Computed values

YCr2H6 (Pmma) by DFT-PBEsol => magnetic moment per atom 0.0 μB/atom